Q: What does DFT-HSE06 give for a C vacancy near the interface of SiO2 on 4H-SiC(11-20) (3.8 Å into the 4H-SiC from interface 2, at a site bonded to 4 Si) (remark: one site in one model; a metastable level; a nearby site is lower; a lower state of another sort isn't counted; includes a wider rearrangement of the stack; this method missed its lab check)?
A: The transition level above valence band of 4H-SiC (+1/0) is 0.93 eV, the transition level below conduction band of 4H-SiC (+1/0) is 2.20 eV, the transition level above valence band of amorphous SiO2 (+1/0) is 3.05 eV and the transition level below conduction band of amorphous SiO2 (+1/0) is 4.42 eV.